Computed values

formula  system  method  remark  molecular adsorption energy, E(surface + molecule) − E(surface) − E(molecule) [eV]
methylated amorphous SiO2 (a model of SiOCH), with 2.8 Si-CH3 and 1.4 OH per nm²  H2 adsorbed on a full inhibitor layer of HCOOH (bound by HCOOH + OH* → CHO2* + H2O; 1.4 per nm²), 1.45 nm² cell  rev-vdW-DF2//r2SCAN+rVV10  r2SCAN+rVV10 missed its lab check on layers' densities and losses; one patch of a glass that a learned potential made; the slab may have a lower form  -0.10
clean (0001) surface of ruthenium  1,2,4-triazole adsorbed, 1.01 nm² surface unit cell  rev-vdW-DF2//r2SCAN+rVV10  this method missed its lab check on desorption  -1.29